formula  space group  system  functional  average outward movement of the atoms coordinating the defect site [Å]  maximum host-atom displacement [Å]
FeB-type TiSi  -  neutral Si vacancy (V_Si), 32-atom host supercell  DFT (PBEsol)  -0.024  0.131
molybdenite (MoS2)  P6_3/mmc, hexagonal  neutral Mo vacancy (V_Mo), biaxially strained by +2% in the (0001) plane, cell of 24 atoms  PBE+D3(BJ)  0.014  0.045
Na6MgO4  P63mc  neutral Mg vacancy, 44-atom cell  DFT (PBE)  0.159  0.214
TaSbV2O10  P4, tetragonal  neutral vanadium vacancy (Vac_V), 28-atom host supercell  DFT (PBEsol)  -0.264  0.663
G-phase V6Ni16Si7  -  neutral Ni on the Si site (Ni_Si) (site 2 of 2), 29-atom host supercell  DFT (PBE)  0.017  0.047
VTaSe4  P-6m2, hexagonal  neutral Se vacancy (Vac_Se) (next to 3 V), 24-atom host supercell  PBE+D3(BJ)  0.272  0.721
InAl6P7  Cm, monoclinic  neutral Al vacancy (V_Al) (site 3 of 6), 42-atom host supercell  DFT (PBEsol)  -0.114  0.127
W3MoB8  P3m1, trigonal  neutral Mo vacancy (V_Mo), 48-atom host supercell  DFT (PBEsol)  -0.046  0.084